We ran DD-RSH-CAM on Cu on B's site in zinc-blende BP (remark: this method missed its lab check on levels) and found that its 0–0 transition energy for electron capture starting from charge state 0 is 1.15 eV, its reorganisation energy λ for electron capture by a centre of charge 0 is 0.13 eV, its average phonon energy for electron capture in charge state 0 is 80 meV, its Huang–Rhys factor S (lower bound, electron capture, q = 0) is 1.7, its classical ΔE_b for nonradiative electron capture at charge 0 is 1.89 eV and its peak photon energy emitted if electron capture by the 0 charge state is radiative is 1.01 eV. When the reaction CH2C(O)CHNCH* + O* → CH2C(O)CHNC* + OH* on the Cu(111) surface is calculated with rev-vdW-DF2 (remark: not checked against measurements), the ΔE of reaction with adsorbates at infinite separation is -0.40 eV. We ran r²SCAN on HSE06 geometries on the Ti_Zr defect in monoclinic ZrO2 (charge +2, spin 1, about C1 symmetry, nucleus: Zr with 7 O at 2.02 to 2.33 Å, 2.33 Å from the atom with the most spin) (remark: a lower, rearranged state exists) and found that its ∫(ρ↑ − ρ↓) dV over the atom's Voronoi cell is -0.021 electrons. We ran LAK with a full core hole on r²SCAN geometries on an O atom (neighbours Ga at 1.88 Å (which has 4 O), Zn at 2.07 Å (4 O), In at 2.25 Å (6 O), In at 2.37 Å (5 O); 2.31 Å from the defect) at an O vacancy (charge +2; the missing O was bonded to 2 In and 1 Zn; nearest metals In at 2.1 Å, In at 2.4 Å, Zn at 2.7 Å, Ga at 3.1 Å and Zn at 3.4 Å) in amorphous In-Ga-Zn-O (In:Ga:Zn = 2:1:2) (1 eV broadening, energy scale calibrated to ZnO's measured peak) (remark: such values missed their lab check; a learned potential made the glass) and found that its rising-edge energy at 0.25 Mb in the O K-edge absorption spectrum is 531.41 eV, its O K-edge absorption centroid position in the 528–548 eV window is 538.09 eV, its O K-edge NEXAFS peak position (1st of 4) is 534.3 eV, its position of the 2nd of 4 oxygen K-edge absorption peaks is 537.5 eV, its O K-edge XANES peak position (peak 3 of 4) is 542.6 eV and its 4th peak energy in O K-XANES (of 4 peaks) is 546.0 eV. We ran transition-state theory on PBE0-D3(BJ) on the gas-phase reaction SiMe3(NMe2) → SiHMe3 + MeN=CH2 (remark: not checked against measurements) and found that its log10(k∞/s⁻¹) at 200 °C is -23.9, its log10(k∞/s⁻¹) at 300 °C is -17.4 and its log10(k∞/s⁻¹) at 400 °C is -12.9. When a slab model of the orthorhombic Pca21 ZrO2 (100) surface (free-standing, 6 cation layers) (polar axis c, 1×2 cell, bare, doped with 2 Al for Zr and 1 O vacancy per 51 Å² cell, dopants in the second cation layer) is calculated with r²SCAN+rVV10 (remark: not checked against measurements; the doped film is only metastable), the dissolution energy of α-Al₂O₃ in the host, with monoclinic ZrO2 expelled is 0.837 eV per Al and the doping-induced shift of the dopant-side vacuum level relative to the far-side vacuum level is -0.11 eV. When the gas-phase reaction Mo(NEt2)6 → Mo(NHEt)(NEt2)5 + C2H4 is calculated with r²SCAN-D4//PBE0-D3(BJ) (remark: not checked against measurements; a species has a lower, rearranged form), the reaction enthalpy at 298 K is 45.9 kJ/mol. When the Cu_i defect in zeta-Nb2O5 is calculated with HSE06 (remark: a lower state may be missing; a less sure level; less sure for a partly filled d or f shell; a charge may not be stable; the carriers may be the host's own; the host's gap is unsure; this method missed its lab check), the (4+/3+) thermodynamic transition level above the valence band edge is 0.18 eV and the (4+/3+) thermodynamic transition level below the conduction band edge is 3.99 eV. When substitutional Br at the Ti site 4.7 Å below the Si-terminated C54-TiSi2(111) surface (axes a < b < c, Br relaxes off the site) is calculated with r²SCAN+rVV10 on rescaled rev-vdW-DF2 geometries (remark: the same calculation in rev-vdW-DF2 missed its lab check on pure metals; the clean surface is partly reconstructed), the substitution energy of Br for Ti (Br referenced to gas-phase HBr minus ½ H2, Ti to solid Ti) is 6.48 eV. We ran RPBE on an individual iridium atom on otherwise adsorbate-free W2N(001) with a tetragonal β-Mo2N-type lattice (remark: the same calculation in r2SCAN+rVV10 missed its lab check on metal adatoms; the adatom is metastable, as it's lower once it enters or rearranges the surface; the surface is metastable, as it has a lower form) and found that its E_ad, free-atom reference (negative for exothermic adsorption) is -6.211 eV. When the jump of one host Mo atom into a neighboring Mo vacancy in MoSi2 in I4/mmm (3.2 Å jump with fractional vector 0, -1, 0) is calculated with RPBE (remark: not checked against measurements), the migration energy E_m is 5.93 eV. When the reaction SbH3(g) → SbH2* + H* (dissociative adsorption) at two bonded surface atoms (bare Si and bare Si) on otherwise H-covered Si(110) (1.25 nm² cell) is calculated with transition-state theory on HSE06-D3(BJ)//r²SCAN+rVV10 with a CCSD(T) cluster correction (remark: r2SCAN+rVV10 missed its lab check on barriers), the log₁₀ of the rate of crossing the barrier from the gas, per free site, in s⁻¹, at p = 1 Torr and T = 400 °C is 3.6, the log₁₀ of the rate of crossing the barrier from the gas, per free site, in s⁻¹, at p = 1 Torr and T = 600 °C is 3.3, the log₁₀ of the rate of crossing the barrier from the gas, per free site, in s⁻¹, at p = 1 Torr and T = 800 °C is 3.1, the log₁₀ of the rate of crossing the barrier from the gas, per free site, in s⁻¹, at p = 1 Torr and T = 1000 °C is 3.0, the log k (base 10, s⁻¹) referenced to the adsorbed state, T = 400 °C is 10.7 and the log k (base 10, s⁻¹) referenced to the adsorbed state, T = 600 °C is 11.0.